DFT results

| Compound | Functional | Remark | E_vac − EF [eV] |
|---|---|---|---|
| Mn-substituted Al(111) with 25% Mn in the first atomic layer | r²SCAN+rVV10 | the added element's arrangement is assumed | 4.12 |